Q: What does DFT (r2SCAN) give for La2Y2Zn3Ga (R3m)?
A: The ΔHf is -0.42 eV/atom.